Computed values

| compound | symmetry | system | method | remark | result |
|---|---|---|---|---|---|
| Al3Cu2Pt3 | P4mm | substitutional Cd impurity at the Cu site (next to 8 Al and 4 Pt), substituted fraction x = 1/8 | r2SCAN meta-GGA | - | density of electronic states g(E) within roughly 0.4 eV on either side of the Fermi level 0.352 states/eV per atom |
| ordered AlP0.25Sb0.75 | R3m | neutral antisite Sb on the P sublattice, 32-atom cell, μi = μi(pure element) | GGA-PBEsol | - | formation energy 0.5 eV |
| ordered In0.875Ga0.125Se | - | 2D sheet | r²SCAN+D3(BJ)-ATM | - | computed largest spacing between adjacent energy levels near the Fermi level 1.937 eV; computed ε(lowest unoccupied) − ε(highest occupied) 1.937 eV |
| MnTiF6 (manganese(II) hexafluorotitanate) | Fm-3m | (001) slab, slab thickness = 11.9 Å | HSE06 hybrid DFT | - | ionization potential (IP) 8.4 eV |
| InIr(100) surface | C2/m | slab thickness = 12.0 Å | MS-PBEl | doubtful: the cells may differ in a second way, such as a distortion that only some of them made, so their differences needn't come from the stated change | density of electronic states g(E) within roughly 0.2 eV on either side of the Fermi level 0.628 states/eV per atom |
| Ag2HgGeSe3Te | Cm | (010) surface, 12.6 Å film | HSE06 hybrid DFT | - | computed smallest valence-to-conduction band gap at the same k-point 1.399 eV |
| MoWNbTa | - | (110)-oriented slab, film thickness ~9 Å | WC | - | electron work function 4.9 eV |
| RhMg4Ca | Pmma | - | OFR2 | - | density of electronic states g(E) within roughly 0.4 eV on either side of the Fermi level 0.536 states/eV per atom |